Computed values

Crystal	Space group	Case	Method	Result
(11-20) SrRbCO<sub>3</sub>F surface	P-6m2, #187	t<sub>film</sub> = 7.9 Å	DFT-PBEsol	electron affinity χ 1.69 eV
2H-niobium diselenide	P6<sub>3</sub>/mmc, #194	2D sheet, 1L	DFT (LDA)	E<sub>form</sub> -0.84 eV per atom